DFT results

| Compound | Space group | System | Theory | Remark | Result |
|---|---|---|---|---|---|
| AlAgZr(1 0 0) surface | I4mm, no. 107 | 10.6 Å thick film | r2SCAN+SOC | - | surface energy per unit area 1.82 J m-2 |
| TiMo3 | Cmmm | (100) surface, 9.4 Å film | PET-MAD-S 1.6 (machine-learned potential) | - | surface energy per unit area 3.08 J m-2 |
| CaRa2SeO6(1 1 0) surface | Fm-3m, no. 225 | 8.8 Å thick film | PET-MAD-S 1.6 (machine-learned potential) | - | surface energy per unit area 1.43 J m-2 |
| Pt4TiS10 | P-3m1, no. 164 | - | HSE06+D3(BJ) | - | theoretical largest gap near EF 0.594 eV; theoretical HOMO-LUMO gap 0.594 eV |
| GaPtSc(0 1 0) surface | Pnma, no. 62 | 8.7 Å thick film | GGA-PBEsol | - | surface energy per unit area 1.71 J m-2 |
| Cs2CdPb | Cmcm | - | HSE12s | - | theoretical energy band gap 0.52 eV |
| Ti2HfSiO8 | P2, no. 3 | neutral point defect V_Ti (site 1 of 2), simulation box of 24 atoms | DD-r2SCANH | doubtful | theoretical largest gap near EF 1.840 eV |
| Y2Zr2O7 (yttrium zirconate) | C2/m, no. 12 | (0 1 0) surface, 14.1 Å thick film | HSE06 hybrid DFT | - | ionization potential 6.69 eV |
| K3Cs3Te2SSe3 | R3, no. 146 | - | GGA-PBEsol | - | Hill shear modulus 6.83 GPa; E_VRH 17.72 GPa; maximum zone-centre phonon frequency ω_max of the modelled cell 357.3 cm⁻¹; alloy formation enthalpy from the P3m1 parent compounds CsKTeSe and CsKSSe 5.092 meV/atom; ν (Hill average) 0.296; polycrystalline longitudinal elastic wave velocity vl 2.571 km/s |
| AgAuZr4(1 1 0) surface | P4/mmm, no. 123 | 4.6 Å thick film | SG4 | doubtful: it includes the strain energy of another functional's geometry | surface energy per unit area 1.79 J m-2 |
| GaFeMn2N | P4/mmm, no. 123 | vanadium atom occupying a Mn lattice site, 1/12 substitution | GGA-PBEsol | - | mean density of states in a window of roughly ±0.4 eV centred on EF 0.887 states/eV per atom; spin polarization near EF -15.22 %; cell spin magnetic moment 14.1 μ_B; maximum spin magnetic moment on a single atom 1.229 μ_B |
| Sn2Zn3Pt2 | P63/mmc, no. 194 | point defect As_Sn, 1/12 substitution | HSE06 hybrid DFT | - | substitutional energy 0.53 eV |
| ZnHgBeTe3(0 1 0) surface | Imm2, no. 44 | 8.5 Å thick film | PET-OMat-S+D3(BJ) (machine-learned potential) | - | surface energy per unit area 0.40 J m-2 |
| CsK2At3 | P-3m1 | (10-10) surface, 9.0 Å film | HSE06 hybrid DFT | - | electron affinity (EA) 1.99 eV |
| Eu2H3Cl | P-3m1, no. 164 | neutral point defect V_Eu, simulation box of 24 atoms | r2SCAN meta-GGA | - | cell spin magnetic moment 47 μ_B; maximum spin magnetic moment on a single atom 6.600 μ_B |
| Ga2CaSiN4(1 0 0) surface | I-42m, no. 121 | 7.4 Å thick film | GW (G0W0@r2SCAN) | - | theoretical lowest direct band-gap energy E_dir 1.583 eV |
| AuPt3La4 | Pmm2, no. 25 | neutral point defect Au_La (next to 7 Pt), simulation box of 32 atoms | r2SCAN meta-GGA | - | mean outward relaxation of the nearest neighbours around the defect 0.076 Å; maximum host-atom displacement 0.350 Å |
| Co3Fe4(10-11) surface | R-3m, no. 166 | 10.1 Å thick film | HSE06 hybrid DFT | - | mean density of states in a window of roughly ±0.2 eV centred on EF 0.236 states/eV per atom; spin polarization near EF -0.53 %; maximum spin magnetic moment on a single atom 3.377 μ_B |
| In4P2AsSb(11-20) surface | P3m1, no. 156 | 10.7 Å thick film | r2SCAN meta-GGA | - | ionization potential 5.03 eV |
| BaAg2SnS3Se | P1 | Cl substituting for Se, 1 in 4 | HSE06 hybrid DFT | - | theoretical largest gap near EF 0.775 eV; theoretical HOMO-LUMO gap 0.000 eV |
| moncheite (platinum ditelluride) | - | point defect Ti_Pt, x_Ti = 11.1% | DFT-LDA | - | mean density of states in a window of roughly ±0.4 eV centred on EF 0.414 states/eV per atom |
| SnGe4Si(1 0 0) surface | I-4m2, no. 119 | film thickness: 4.1 Å, termination: H | PET-OMat-S (machine-learned potential) | - | surface energy γ relative to the bulk crystal and gas-phase H2 0.221 J m-2 |
| WMo4Ge10 | Fmmm | As substituting for Ge (next to 5 Ge, 2 Mo and 3 W), 1 in 30 | GGA-PBEsol | - | substitutional energy 0.17 eV |
| Al3Sc2Ge2(1 0 0) surface | C2/m, no. 12 | 14.4 Å thick film | DFT-LDA | - | mean density of states in a window of roughly ±0.2 eV centred on EF 0.435 states/eV per atom |
| TiHf2C3 | P-3m1, no. 164 | neutral point defect V_Hf (site 2 of 2), 48-atom cell, chemical potentials of the pure elements | HSE06 hybrid DFT | doubtful: it includes the strain energy of another functional's geometry | formation energy 11.05 eV |
| Rb3AuI2 | I4/mmm | - | PET-MAD-S 1.6+D3(BJ) (machine-learned potential) | - | Hill shear modulus 5.89 GPa; E_VRH 15.03 GPa; second-order elastic constant C11 19.47 GPa; second-order elastic constant C12 13.13 GPa; second-order elastic constant C13 1.01 GPa; second-order elastic constant C33 31.30 GPa |
| RuTaO4 | I41md, no. 109 | - | r2SCAN meta-GGA | - | mean density of states in a window of roughly ±0.4 eV centred on EF 0.222 states/eV per atom; spin polarization near EF -43.06 %; maximum spin magnetic moment on a single atom 0.665 μ_B |
| Ti3AlC | Pm-3m | Nb substituting for Al, 25% Nb | mBEEF | - | mean density of states in a window of roughly ±0.4 eV centred on EF 0.675 states/eV per atom |
| Fe2CuAl3 | - | (110) film, about 8 Å thick | HSE12s | - | mean density of states in a window of roughly ±0.2 eV centred on EF 0.201 states/eV per atom; spin polarization near EF -13.30 %; maximum spin magnetic moment on a single atom 3.024 μ_B |
| Mg2SrP2O8 | P-3, no. 147 | - | r2SCAN meta-GGA | - | formation enthalpy -2.93 eV per atom |
| V2Pd3 | Cmcm | (001) surface, 6.5 Å film | r2SCAN meta-GGA | - | mean NN distance 2.635 Å; distance between the top and bottom atomic planes of the slab 4.522 Å; minimum atomic pair distance r_min 2.603 Å |
| RuIr6Ni | P4/mmm | neutral Ru-on-Ni antisite, 32-atom cell, from the pure elements | r2SCAN meta-GGA | - | formation energy -0.39 eV |